Calculations on Fe5Co4Al (space group P4mm) with r²SCAN (remark: the magnetic order is undecided) yield a largest local moment of 3.06 μ_B, a net magnetization of 0.00 T, an absolute spin polarisation at the Fermi level of 0.00 % and an E(lowest non-FM order) − E(FM) of -3.4 meV per magnetic atom.